Computed values

HSE06 ΔSCF on r2SCAN+rVV10 geometries run on OH-terminated α-cristobalite SiO2(101) bearing 4.9 single Si–OH groups per square nanometer, N atom (in C6H18HfN3; bonded to 2 C and Hf; one of 2 alike) of the adsorbed product of the step O-Hf(NEtMe)3* + NH3 → O-Hf(NH2)(NEtMe)2* + HNEtMe (earlier: Hf(NEtMe)4 binds at O-H and loses NEtMe as HNEtMe), surface concentration Γ = 0.61 nm⁻² (remark: not checked against measurements; the product may have lower forms) finished: E_B(N 1s) − E_B(N 1s of N bonded to 2 C and one Hf in gaseous TEMAH) = 0.06 eV
HSE06 hybrid DFT run on InGaZnO4 [P2/m], Sn on Ga's site next to a vacancy of Zn, Ga and Zn ordered in rows, charge 0, spin 1/2, about C1 symmetry, nucleus: In with 6 O at 2.13 to 2.21 Å, 2.2 Å from the atom with the most spin (remark: this charge is never the stable one; the isotropic part lacks core polarization) finished: Fermi contact hyperfine parameter a of ¹¹⁵In = -134 MHz, axial component of the ¹¹⁵In hyperfine tensor, (A∥ − a_iso)/2 = -0.96 MHz
r2SCAN+rVV10 run on a-HfO2 slab with 6.7 surface OH per nm², reaction O-H* + AlMe2(OiPr) → O-AlMe(OiPr)* + CH4 (AlMe2(OiPr) = isopropoxodimethylaluminium), 1.19 nm² periodic slab model (remark: this method missed its lab check on barriers; includes a rearrangement of the surface; one patch of a glass that a learned potential made) finished: activation barrier from the adsorbed state = 0.93 eV
optB88-vdW//rev-vdW-DF2 run on Ru(MeCp)2 adsorbed on Ru(0001) (remark: the same calculation in rev-vdW-DF2 missed its lab check) finished: adsorption energy E_ads (negative = bound) = -1.27 eV, formation energy (reference species: Ru(s), CH4(g), H2(g)) = 11.61 eV
scalar-relativistic r2SCAN run on an isolated pair of neutral Li and Si atoms, lowest electronic state found, spin-unrestricted finished: number of unpaired electrons (n_α − n_β) at r = 2 Å = 3
r2SCAN+rVV10 run on H/Si(110) (H-capped everywhere but the reacting site), band of the Si-H stretch of SiH bonded to three Si (3 modes per cell) at the reacting site after the step BH3(g) → BH2* + H* (at two bonded surface atoms (bare Si and bare Si)), slab model with a cell area of 1.3 nm² (remark: the product may have lower forms) finished: minimum harmonic wavenumber among the band's modes = 2147 1/cm, ω_harm (highest mode of the band) = 2180 1/cm, harmonic wavenumber for polarization perpendicular to the surface = 2163 1/cm, IR frequency in the harmonic approximation, with the E-field along the surface = 2154 1/cm
transition-state theory on ωB97M-V//r2SCAN+rVV10 run on m-ZrO2(-111) hydroxylated with 4.5 bridging OH nm⁻², reaction [C2H5O]* + Ru(EtCp)2 → EtCp* + [C2H5O]Ru(EtCp) (Ru(EtCp)2 = bis(ethylcyclopentadienyl)ruthenium) at a full inhibitor layer of ethanol (bound by EtOH + OH* → C2H5O* + H2O; 4.5 per nm²), less one molecule per cell,, 1.33 nm² surface unit cell, gas-phase pressure of 10 Pa (remark: not checked against measurements; a higher saddle may lie on the way; from a constrained structure, not a true saddle; the constraint may raise the top; with estimated vibrations) finished: log10 of the first-order rate constant for reaction of the adsorbed species, in s⁻¹, at 250 °C = -28.9
harmonic transition-state theory on RPBE//rev-vdW-DF2 run on reaction Ir(acac)3* + H* → Ir(acac)2* + Hacac* on Ir(111), Hacac: acetylacetone (enol), acac: acetylacetonate (remark: the barrier may be far too high, as the path may not begin at the reactant's lowest pose; only an estimate, as no saddle converged) finished: log10 of the forward rate constant in site⁻¹ s⁻¹ at 200 °C and unit coverages = -7.6, log10 of the forward rate constant in site⁻¹ s⁻¹ at 300 °C and unit coverages = -3.8, log10 of the forward rate constant in site⁻¹ s⁻¹ at 400 °C and unit coverages = -1.2, log10 of the reverse rate constant in s⁻¹ at 300 °C, per site at unit coverages = -5.8
RPBE ΔSCF on r2SCAN+rVV10 geometries run on Mo(110)-(2×1) with 0.5 ML of O in threefold hollow sites, Si atom (bonded to 2 H and 2 I) of intact adsorbed SiH2I2, surface concentration Γ = 0.89 nm⁻² (remark: not checked against measurements; at best metastable, as a reacted form is lower) finished: Si 2p3/2 core-level shift (CLS) referenced to Si with 2 H and 2 I neighbors in the free SiH2I2 molecule, with the adsorbate-free substrate's work function added = -1.65 eV
HSE06 hybrid DFT run on interstitial H in amorphous In-Zn-O with an In/Zn atomic ratio of 1/5, mean over 4 sites with 1 In + 1 Zn around the site, Fermi level at the conduction band minimum, against ½H2 (remark: a learned potential made the glass; not checked against measurements) finished: formation energy of the defect with charge -1 (non-hydride configurations excluded at charge -1) = 1.29 eV
rev-vdW-DF2 run on AlN(0001) with 0.75 ML NH2 and 0.25 ML NH3 on the top-layer Al atoms, band of the Al-N stretch of NH2 bonded to Al (mixed with the motion of the slab's own bonds; the higher in wavenumber of 2 such; one mode per cell), slab model with a cell area of 1.0 nm² (remark: the slab has an unscreened polarization field; less sure, as it couples to atoms that were held) finished: harmonic vibrational wavenumber ν̃ = 716 1/cm